Calculated properties

r2SCAN gives Ge(TeO3)2 [P21/c, No. 14] a per cent change in a-axis length for a unit-cell volume change of 1 per cent of 0.14, an axial strain ε_b (%) at a volume strain of 1% of 0.50 and a percent change in lattice parameter c per 1% change in volume of 0.36.
r2SCAN predicts that Sc3CuO [Cmcm] has a per cent change in a-axis length for a unit-cell volume change of 1 per cent of 0.29, an axial strain ε_b (%) at a volume strain of 1% of 0.40 and a percent change in lattice parameter c per 1% change in volume of 0.31.
r2SCAN gives chalcopyrite CuAlS2 a per cent change in a-axis length for a unit-cell volume change of 1 per cent of 0.36 and a percent change in lattice parameter c per 1% change in volume of 0.28.
r2SCAN gives CaMgAu [Pnma, No. 62] a per cent change in a-axis length for a unit-cell volume change of 1 per cent of 0.37, an axial strain ε_b (%) at a volume strain of 1% of 0.28 and a percent change in lattice parameter c per 1% change in volume of 0.35.